DFT results

clean Si(111)-2×2 with adatoms, band of the rock of BH3 bonded to Si (2 modes per cell) at the reacting site after the step B2H6(g) → BH3* + BH3(g) (at an adatom and the nearest rest atom (bare Si and bare Si)), A_cell = 1.5 nm² / DFT (PBEsol) (remark: not checked against measurements; the product may have lower forms) / integrated IR absorption intensity per cell, polarised along the surface normal 0.1 km/mol
a-SiO2 (4.1 OH/nm²), band of the antisymmetric C-H stretch of CH3 bonded to N (mixed with the antisymmetric C-H stretch of CH3 bonded to Si; the lower in wavenumber of 2 such; one mode per cell) at the reacting site before the step O-H* + O-SiMe2(NMe2)* → (O)2SiMe2* + HNMe2 (earlier: SiMe2(NMe2)2 binds at O-H and loses NMe2 as HNMe2), A_cell = 1.5 nm² / DFT (PBEsol) (remark: not checked against measurements; one small patch, and a learned potential made the glass; rough, from few k-points) / IR intensity per cell summed over both in-plane directions 9.6 km/mol